When the Ag impurity in the Σ = 7 (0001) twist grain boundary of hcp ruthenium (occupying Ru lattice sites, 2.26 solutes per nm²) is calculated with r²SCAN (remark: the solute changed the boundary's structure), the shortest Ag-Ru distance is 2.51 Å, the Bader charge of the Ag solute is -0.10 e and the expansion normal to the boundary, relative to the clean one is 0.06 Å.